{"compound": "AgAuPdY(100) slab", "space_group": "No. 119", "system": "slab thickness = 6.2 Å", "method": "GGA-PBEsol", "E_surf [J m⁻²]": 1.33}
{"compound": "yttrium orthoniobate(010) slab", "space_group": "No. 13", "system": "slab thickness = 5.4 Å", "method": "BLYP", "remark": "doubtful: it includes the strain energy of another functional's geometry", "E_surf [J m⁻²]": 1.05}
{"compound": "AuRuLa4(010) slab", "space_group": "No. 15", "system": "slab thickness = 12.7 Å", "method": "HSE", "remark": "doubtful: it includes the strain energy of another functional's geometry", "E_surf [J m⁻²]": 0.58}
{"compound": "NiPdCo6(11-20) slab", "space_group": "No. 156", "system": "slab thickness = 5.0 Å", "method": "GGA-PBEsol", "E_surf [J m⁻²]": 2.62}
{"compound": "TaZn2N3(100) slab", "space_group": "No. 36", "system": "slab thickness = 14.6 Å", "method": "MACE-MPA-0 (machine-learned potential)", "E_surf [J m⁻²]": 0.90}
{"compound": "In3PtSc4(110) slab", "space_group": "No. 123", "system": "slab thickness = 11.4 Å", "method": "MACE-MPA-0 (machine-learned potential)", "E_surf [J m⁻²]": 0.98}
{"compound": "BiSrCs(101) slab", "space_group": "No. 129", "system": "slab thickness = 9.6 Å", "method": "HSE", "E_surf [J m⁻²]": 0.28}
{"compound": "MgPd3Au3", "space_group": "P63/m", "system": "(10-11) surface, 7.6 Å film", "method": "GGA-PBEsol", "E_surf [J m⁻²]": 1.59}
{"compound": "AuY6Se5(010) slab", "space_group": "No. 12", "system": "slab thickness = 12.1 Å", "method": "PET-MAD-S 1.6 (machine-learned potential)", "E_surf [J m⁻²]": 0.82}
{"compound": "AuCuRb2Cl2Br4(100) slab", "space_group": "No. 139", "system": "slab thickness = 11.1 Å", "method": "r²SCAN", "E_surf [J m⁻²]": 0.15}
{"compound": "MgCdZnTe3", "space_group": "Imm2", "system": "(100) surface, 8.9 Å film", "method": "r2SCAN+D3(BJ)+SOC", "remark": "doubtful: it includes the strain energy of another functional's geometry", "E_surf [J m⁻²]": 0.41}
{"compound": "HfRuFeGa", "space_group": "F-43m", "system": "(110) surface, 8.6 Å film", "method": "GGA-PBEsol", "E_surf [J m⁻²]": 2.19}
{"compound": "BiSnAu2(100) slab", "space_group": "No. 59", "system": "slab thickness = 11.0 Å", "method": "PET-OMAD-S (machine-learned potential)", "E_surf [J m⁻²]": 0.69}
{"compound": "Cu2Ni2Ru(10-11) slab", "space_group": "No. 166", "system": "slab thickness = 8.8 Å", "method": "MACE-MPA-0 (machine-learned potential)", "E_surf [J m⁻²]": 2.00}
{"compound": "ZnRb2AsH(100) slab", "space_group": "No. 11", "system": "slab thickness = 13.4 Å", "method": "LDA", "remark": "doubtful: it includes the strain energy of another functional's geometry", "E_surf [J m⁻²]": 0.17}
{"compound": "LaBrI2(001) slab", "space_group": "No. 11", "system": "slab thickness = 7.5 Å", "method": "SOGGA", "remark": "doubtful: it includes the strain energy of another functional's geometry", "E_surf [J m⁻²]": 0.07}
{"compound": "Ga2VNb3C2(11-20) slab", "space_group": "No. 156", "system": "slab thickness = 6.1 Å", "method": "GGA-PBEsol", "E_surf [J m⁻²]": 2.72}
{"compound": "Al6AsSb5(100) slab", "space_group": "No. 5", "system": "slab thickness = 12.9 Å", "method": "TPSS", "remark": "doubtful: it includes the strain energy of another functional's geometry", "E_surf [J m⁻²]": 0.55}
{"compound": "Co2MoTi3(101) slab", "space_group": "No. 123", "system": "slab thickness = 8.6 Å", "method": "GGA-PBEsol", "E_surf [J m⁻²]": 2.77}
{"compound": "InAu2Pd(100) slab", "space_group": "No. 119", "system": "slab thickness = 8.2 Å", "method": "GGA-PBEsol", "E_surf [J m⁻²]": 1.18}
{"compound": "SnAg3La4(100) slab", "space_group": "No. 139", "system": "slab thickness = 13.5 Å", "method": "vdW-DF3-opt2", "remark": "doubtful: it includes the strain energy of another functional's geometry", "E_surf [J m⁻²]": 0.90}
{"compound": "CoNi2Te2", "space_group": "Ibam", "system": "(010) surface, 5.2 Å film", "method": "r2SCAN+rVV10", "remark": "doubtful: it includes the strain energy of another functional's geometry", "E_surf [J m⁻²]": 0.61}
{"compound": "UAsS(100) slab", "space_group": "No. 139", "system": "slab thickness = 3.8 Å", "method": "GGA-PBEsol", "E_surf [J m⁻²]": 1.11}
{"compound": "CdZn3Se2Te2", "space_group": "Cm", "system": "(010) surface, 8.4 Å film", "method": "r2SCAN+D3(BJ)", "E_surf [J m⁻²]": 0.41}
{"compound": "GaZnHf4(101) slab", "space_group": "No. 124", "system": "slab thickness = 6.1 Å", "method": "HSE", "remark": "doubtful: it includes the strain energy of another functional's geometry", "E_surf [J m⁻²]": 1.88}
{"compound": "Sc6As5Se(010) slab", "space_group": "No. 12", "system": "slab thickness = 5.7 Å", "method": "LDA", "remark": "doubtful: it includes the strain energy of another functional's geometry", "E_surf [J m⁻²]": 1.83}
{"compound": "Zn2Hg2CdS5(11-20) slab", "space_group": "No. 160", "system": "slab thickness = 6.0 Å", "method": "GGA-PBEsol", "E_surf [J m⁻²]": 0.35}
{"compound": "PdPtSi2(010) slab", "space_group": "No. 11", "system": "slab thickness = 5.3 Å", "method": "LDA", "remark": "doubtful: it includes the strain energy of another functional's geometry", "E_surf [J m⁻²]": 1.84}
{"compound": "PdIrBaO6(11-20) slab", "space_group": "No. 149", "system": "slab thickness = 5.2 Å", "method": "r²SCAN", "remark": "doubtful: it includes the strain energy of another functional's geometry", "E_surf [J m⁻²]": 1.07}
{"compound": "SnGa2AuSr(010) slab", "space_group": "No. 44", "system": "slab thickness = 9.3 Å", "method": "PET-MAD-S 1.6 (machine-learned potential)", "E_surf [J m⁻²]": 0.71}
{"compound": "Ni3PtCo2(010) slab", "space_group": "No. 38", "system": "slab thickness = 6.4 Å", "method": "optPBE-vdW", "remark": "doubtful: it includes the strain energy of another functional's geometry", "E_surf [J m⁻²]": 2.28}
{"compound": "In3Ru(100) slab", "space_group": "No. 136", "system": "slab thickness = 14.0 Å", "method": "r2SCAN+rVV10", "remark": "doubtful: it includes the strain energy of another functional's geometry", "E_surf [J m⁻²]": 1.73}